Simulation summary

We ran WC on In5N2Sb2As (space group C2, #5) (remark: doubtful) and found that its density of electronic states g(E) within roughly 0.2 eV on either side of the Fermi level is 0.024 states/eV per atom.

We ran DFT-PBEsol on a 2D form of hafnium disulfide and found that its E_vac − E_CBM is 5.18 eV.

We ran DFT-PBE on a 2D form of BiSbTe3 and found that its calculated Eg (direct) is 1.025 eV.

When ordered In0.5Al0.5N (space group P-6m2, #187) (at p = 8 GPa) is calculated with DFT-PBE, the conduction-band effective mass is 0.15 mₑ.

We ran DFT-r2SCAN on YMnAl (space group P4/nmm, #129) (in the YMnSi lattice) and found that its density of electronic states g(E) within roughly 0.2 eV on either side of the Fermi level is 0.649 states/eV per atom, its near-EF spin polarization is -37.25 % and its maximum local spin moment is 2.966 Bohr magnetons.

We ran DFT (LDA) on ScPbPCl2 (space group P-6m2, #187) and found that its conduction-band effective mass is 0.41 mₑ.

We ran DFT-PBEsol on manganese diboride (space group P6/mmm, #191) (remark: not the ground state) and found that its lowest Γ-point phonon frequency excluding acoustic modes (imaginary reported as negative) is 392.3 1/cm.

When RhMnS4 (space group P2_1/c, #14) is calculated with PW91, the calculated energy band gap is 0.00 eV.

When WNbCN (space group R3m) is calculated with DFT (LDA), the density of electronic states g(E) within roughly 0.2 eV on either side of the Fermi level is 0.367 states/eV per atom and the Fermi velocity averaged over the Fermi surface is 6.042 10⁵ m/s.

We ran DFT-r2SCAN on Nb3CrN4 (space group Imm2) (at 12 GPa) and found that its average volume per atom is 9.9 Å3/atom.

We ran PBEsol+D3(BJ) on GeC (space group P3m1) (-3% biaxial strain in the (0001) plane) and found that its average volume per atom is 11.3 Å3/atom.

We ran DFT-r2SCAN on InGa5N6 (space group Cm, #8) (+1% axial strain in the [001] direction) and found that its distance from N to its farthest first-shell neighbor is 2.155 Å and its mean lateral strain ε_lat is -0.204 %.